According to r2SCAN+rVV10, Cs3Ce2DyS6 (space group C2/m) has a net moment without the 4f moments of Dy of 2 μB per formula unit and a magnetisation without the 4f moments of Dy of 0.064 T.